{"formula": "wurtzite magnesium telluride", "case": "sheared by +4.5% between the [11-20] and [0001] axes", "xc": "DFT-r2SCAN", "lowest optical phonon at the zone centre (negative if imaginary) [cm⁻¹]": 41.89, "mean lattice thermal conductivity at 300 K [W/(m K)]": 15.32, "lattice thermal conductivity across the c axis at 300 K [W/(m K)]": 14.72, "lattice thermal conductivity along the c axis at 300 K [W/(m K)]": 16.54, "mean lattice thermal conductivity at 300 K with a single isotope of each element [W/(m K)]": 16.22}
{"formula": "Pd3Pt2AuIn6 intermetallic", "sg": "Immm", "xc": "DFT-r2SCAN", "volume [Å³/atom]": 17.9}